DFT results

When ordered Rb0.5K0.5Te in Pmc21 is calculated with the study of doping limits (r2SCAN+rVV10, against HSE06's band edges), the p-type doping limit above the valence-band top is -0.74 eV.